compound & space group & case & method & remark & result \\
\hline
boron nitride & F4̄3m, #216 & Mgᵢ, μi = μi(pure element) for every species & rev-vdW-DF2 with HSE06 band edges & a lower state may be missing; not checked against measurements & ΔHf (EF = E_VBM + Eg/2) 13.40 eV; lowest-formation-energy charge state at midgap 2 e \\
gas-phase fragmentation of ZrHCl⁺ to Cl⁺ and neutral ZrH & - & - & ωB97M-V//ωB97X-D3(BJ) & not checked against measurements; a ground state's spin is unsure & E_diss at 0 K 11.24 eV \\
the third intermediate in the aqueous oxidation of the Ge-Si bond of Ge(SiH3)(OH)2-SiH3 (a cluster model of SiGe) by H2O2 with HF & - & 3 further explicit waters, etchant at 1 mol/L, its parts already together, multistep oxidation; at this point: with the bond broken and nothing in its place & ωB97M-V/SMD//B3LYP-D4 & - & Wiberg bond order between the central Ge and the leaving Si 0.21; IAO partial charge of the central Ge 0.47 e; IAO charge on the leaving Si 1.01 e \\
Sb_Si substitutional defect at the (103) symmetric [010]-tilt grain boundary in C11b WSi₂ & - & most favorable segregation site, 1 solute per 1.00 nm² & r2SCAN meta-GGA & - & smallest Sb-W spacing around the Sb solute 2.69 Å; smallest Sb-Si spacing around the Sb solute 2.72 Å; QTAIM charge of the Sb solute -0.07 e; Voronoi volume of the Sb solute 14.8 Å³ \\
B3 aluminum arsenide & - & Feᵢ, charge state 0, 2 unpaired spins, defect concentration 1e20 cm⁻³ & HSE06 (partly with r²SCAN force constants) + T-matrix and Boltzmann transport & the same calculation in r2SCAN missed its lab check; leaves out scattering by the defect's spin or reorientation & kL (T = 200 K) 72.6 W/mK; kL (T = 400 K) 40.8 W/mK; kL (T = 600 K) 28.3 W/mK \\
gas-phase reaction Ge(OMe)4 → GeH(OMe)3 + HCHO & - & - & transition-state theory on PBE0-D3(BJ) & not checked against measurements & log10 of the first-order rate coefficient at the high-pressure limit, in s⁻¹, at 200 °C -15.7; log10 of the first-order rate coefficient at the high-pressure limit, in s⁻¹, at 300 °C -10.5; log10 of the first-order rate coefficient at the high-pressure limit, in s⁻¹, at 400 °C -6.9 \\
pristine surface of amorphous InGaZnO₄ & - & C atom (bonded to 2 O and C) of intact adsorbed acetic acid, surface concentration Γ = 0.86 nm⁻² & r²SCAN ΔSCF on r²SCAN+rVV10 geometries & its lab check passed, but had no case like this; one small patch, and a learned potential made the glass; at best metastable, as a reacted form is lower; less sure, as electrons probably drifted into a level that the hole pulls down & C 1s core-electron binding energy (CEBE) from the adsorbate-free substrate's vacuum level on a scale anchored to one measured line 294.71 eV \\
bare TiN(100) & - & surface Ti atom (bonded to 5 N, and to S of the adsorbate; 0.1 Å below the adsorbate-free surface's top heavy atom) beside intact adsorbed H2S, coverage 0.86 per nm² & PBEsol ΔSCF on r²SCAN+rVV10 geometries & its lab check passed, but had no case like this & ΔBE(Ti 2p3/2) vs. the substrate peak 0.04 eV \\